Calculated properties

RbLiCdO2 in P3m1 by MVS => directionally averaged hole effective mass (harmonic mean) 1.185 m0
CrCu3 in No. 225 by r2SCAN+SOC (remark: not the ground state) => magnetic moment per atom 1.0 μ_B/atom
B2 CoFe in Pm-3m, -2% biaxial strain in the (111) plane by PET-OMat-S (machine-learned potential) (remark: without LO-TO splitting) => ω_max(Γ) 258 1/cm
Ag8SF6 in No. 148, biaxially strained by +1% in the (10-10) plane by DFT-r2SCAN (remark: without LO-TO splitting) => ω_max(Γ) 354 1/cm
Pb2In2O5 in No. 123, constrained to the Ba2In2O5 lattice by DD-PBE0+SOC => calculated band gap E_g 1.6 eV
Zr3Pd in No. 223 by HSE12s+SOC => calculated band gap E_g 0.0 eV
B4NPAs2 in No. 6 by DFT-r2SCAN => first-shell ⟨d⟩ at the B site 1.842 angstrom
Ti3Al5 in No. 123 by r2SCAN+SOC => calculated band gap E_g 0.0 eV
Sr2AuP in No. 160 by PET-MAD-S 1.6 (machine-learned potential) => G_H 16.88 GPa, Young's modulus E in the Hill approximation 44.33 GPa, ΔE (vs. Fm-3m phase) 17.55 meV per atom, Poisson's ratio ν_H in the Hill approximation 0.313, v_L (polycrystal) 3.421 km/s, isotropic aggregate V_S 1.784 km/s
LaHfSbO6 in No. 149 by r2SCAN+D3(BJ)-ATM => mean atomic volume 14 Å3/atom
cassiterite (SnO2), under +3% shear between [100] and [001] by PBEsol on HSE06 bands with spin–orbit coupling => electron mobility averaged over all directions at 300 K 373.7 cm2/V·s; vs lab value: unstrained SnO2 (P42/mnm): electron mobility 260 cm²/(V s)
RaTiO3 in No. 221, constrained to the RaHfO3 lattice by DFT-r2SCAN => nearest-neighbor distance averaged over all atoms 2.284 angstrom, mean bond length between the Ti site and its 6 nearest neighbours 2.109 angstrom
MgTlSb in P4/nmm by DFT-r2SCAN => mean atomic volume 30 Å3/atom
Ba2Ga4Se3STe4 in No. 6 by PET-MAD-S 1.6 (machine-learned potential) => mean atomic volume 32 Å3/atom
BeCd3Se2Te2 in No. 42 by SG4 => compression modulus 51 GPa
Sr4GeS5 in No. 79, at a pressure of 1 GPa by DFT-r2SCAN => calculated band gap E_g 2.7 eV
cubic CaSiO3 perovskite in No. 221, biaxially strained by +1.5% in the (110) plane by DFT-r2SCAN => lowest Γ-point phonon frequency excluding acoustic modes (imaginary reported as negative) 204.1 1/cm, average high-frequency dielectric constant 3.562, long-wavelength index of refraction (isotropic average) 1.887; vs lab value: unstrained CaSiO3 (wollastonite, P-1): refractive index 1.61 (at 589 nm, anisotropic crystal)
PbCdSSe in No. 160 by SCAN (remark: doubtful: it includes the strain energy of another functional's geometry) => ΔE_f -0.6 eV per atom
InPO4 in I-4 by WC => lowest Γ-point phonon frequency excluding acoustic modes (imaginary reported as negative) 99.56 1/cm
Cu3InFe2S6 in No. 5 by DFT (LDA) (remark: not the ground state) => N(E) within ~0.4 eV of E_F 0.732 states/eV per atom, degree of spin polarisation around E_F -20.18 %, maximum atom-resolved spin moment 2.522 μ_B
Ga7AlSb8 in R3m by DFT-PBEsol => mean atomic volume 29 Å3/atom
MgTiPtCu in No. 216 by DFT-PBEsol => N(E) within ~0.2 eV of E_F 0.798 states/eV per atom, average Fermi velocity 3.114 10⁵ m/s, G_H 51.46 GPa, Young's modulus E in the Hill approximation 137.9 GPa, second-order elastic constant C11 175.7 GPa, second-order elastic constant C12 128.2 GPa
Mg2PtSn in No. 194 by DFT-PBEsol => compression modulus 92 GPa
Mg2Sn2P3As in No. 5, biaxially strained by +2.25% in the (001) plane by DFT-HSE06 => lowest Γ-point phonon frequency excluding acoustic modes (imaginary reported as negative) 85.75 1/cm